When tetragonal LuAgH₂ [P4mm] is calculated with r²SCAN, the D_calc is 9.09 g cm⁻³ and the E_coh is 3.23 eV per atom.
When LiVO(O2)2 [Imm2] is calculated with GGA-PBE, the D_calc is 1.86 g cm⁻³, the ΔE vs. competing phases is 401 meV/atom and the E_coh is 4.54 eV per atom.
We ran r2SCAN+rVV10 on orthorhombic NaOH [Amm2] and found that its D_calc is 2.37 g cm⁻³ and its E_coh is 3.54 eV per atom. In experiments on NaOH (Cmcm), the density is 2.03 g/cm³ and the cohesive energy is 999.75 kJ/mol (enthalpy of atomisation at 298.15 K).
When marcasite-type RuTe₂ [Pnnm] is calculated with GGA-PBE, the D_calc is 8.41 g cm⁻³, the ΔE vs. competing phases is -312 meV/atom and the E_coh is 4.18 eV per atom. Measurements on RuTe2 (pyrite, Pa-3) find a density of 9.066 g/cm³.
We ran r²SCAN on orthorhombic BaPbO₃ and found that its D_calc is 8.26 g cm⁻³, its ΔE vs. competing phases is -44 meV/atom and its E_coh is 4.59 eV per atom. In the lab, BaPbO3 (perovskite type) shows a density of 8.352 g/cm³ (X-ray cell volume).
When rhombohedral RbNi₂S₃ [R3̄m] is calculated with r²SCAN, the D_calc is 3.88 g cm⁻³, the ΔE vs. competing phases is 13 meV/atom and the E_coh is 3.91 eV per atom.
We ran r²SCAN on orthorhombic LuBiF₆ [Pmn2₁] and found that its D_calc is 7.98 g cm⁻³, its ΔE vs. competing phases is 2 meV/atom and its E_coh is 4.99 eV per atom.
When orthorhombic Ca₂ThMn₄Si₄ [Immm] is calculated with r²SCAN, the D_calc is 5.13 g cm⁻³, the ΔE vs. competing phases is 77 meV/atom, the E_coh is 4.29 eV per atom and the density of states at the Fermi level is 0.22 per eV per atom.